DFT results

formula & case & functional & remark & stable charge state at the a-Si$_3$N$_4$ VBM [e] & thermodynamically stable charge state for E$_F$ at the a-Si$_3$N$_4$ CBM [e] \\
\hline
dangling bond on a twofold-coordinated N atom (two Si neighbors) close to the SiO$_2$/Si$_3$N$_4$ interface & within non-crystalline Si$_3$N$_4$, 3.7 Å from interface no. 2 & TASK & one site in one model; shallow levels aren't counted; the defect moves or rebonds away from this site & 2 & -1 \\